crystal & symmetry & case & theory & remark & result \\
\hline
Au2Cu13 & P-1 & Cd substituting for Au, 1 in 4 & r2SCAN-L & doubtful: it includes the strain energy of another functional's geometry & substitution energy E_sub 0.31 eV \\
Zn3Ti9CN2 & P-3m1, #164 & - & PET-MAD-S 1.6 (machine-learned potential) & - & mean atomic volume 13.8 Å3/atom \\